DFT results

formula, symmetry, system, functional, highest phonon energy [meV]
La3As2Te, P-3m1, -, r²SCAN, 21
Hf, "P6_3/mmc, #194", -, PBEsol+SOC, 16
monoclinic ZrO2, "P2_1/c, #14", electron transport, PBEsol on HSE06 bands, 101
CaNi2Si, "P6_3/mmc, #194", -, r²SCAN, 50
Sc2RuIn, P4/mmm, -, r²SCAN, 38
δ-NbNi3, -, -, r²SCAN, 35
Y3As2S, "Immm, #71", -, r²SCAN, 31
W2C, Pbcn, -, r²SCAN, 91
AgCd2GaSe4, "I-42m, #121", electron transport, PBEsol on HSE06 bands, 32
Ta4AlC3 MAX phase, -, -, r²SCAN, 86
CaMg2Au, "Cmcm, #63", -, r²SCAN, 32
LaFeCoC2, "I-4m2, #119", -, r²SCAN, 80
TaFeP, "Pnma, #62", -, PBEsol+SOC, 56
Co2PdTe4, Fd-3m, -, PBEsol+SOC, 32
Y3Rh2PdSn3, P-62m, -, r²SCAN, 24
Ti4N3, R-3m, -, r²SCAN, 76
LaYMg2Ag4, R-3m, -, r²SCAN, 27
ZrCuSiP, "P4/nmm, #129", -, r²SCAN, 46
Y3Rh3Ga8, Immm, -, r²SCAN, 32
MgRuSn4, "I4/mcm, #140", -, r²SCAN, 35
Ir3Ge7-type Mo3Sb7, -, -, r²SCAN, 30
La4SiSe2S, "P2/m, #10", -, r²SCAN, 34
Ca2Pt3CuSi4, P-4m2, -, PBEsol+SOC, 45
Ca2Cu6P5, "I4/mmm, #139", -, r²SCAN, 52
YNi3Al9, "R32, #155", -, r²SCAN, 53
TmMgIn, "P-62m, #189", -, r²SCAN, 37
ScAlGe, "Cmcm, #63", -, r²SCAN, 46
Ta4CoP, "P4/mcc, #124", -, PBEsol+SOC, 47
DyCuGe, P63mc, -, r²SCAN, 30
MgZrRh4Zn2, "P4/mmm, #123", -, r²SCAN, 39
Y4ZnTe3, "Cmmm, #65", -, r²SCAN, 23
B3 MgS, -, electron transport, PBEsol on HSE06 bands, 54